{"compound": "RbInMo2O8", "space_group": "P-3m1, No. 164", "method": "r2SCAN", "electric field gradient (EFG) Vzz at rubidium nuclei [×10²¹ V/m²]": -4.52, "ηQ(Rb)": 0.00, "modulus of the rubidium nuclear quadrupole coupling e²Qq/h [MHz]": 14.6, "position of the highest-frequency peak in the rubidium NQR spectrum [MHz]": 7.30, "electric field gradient (EFG) Vzz at indium nuclei [×10²¹ V/m²]": -2.13, "ηQ(In)": 0.00}
{"compound": "Zr3GeC2", "space_group": "P6_3/mmc, No. 194", "method": "r2SCAN", "bare intraband plasma frequency ħω_p [eV]": 4.52, "minimum Drude plasma frequency over polarization directions [eV]": 4.03, "energy of the lowest-lying plasmon [eV]": 19.31, "solar-weighted absorptance of an optically thick sample [%]": 46, "fraction of daylight transmitted by a 10-nm-thick film [%]": 26, "hyperbolic bandwidth [eV]": 0.00}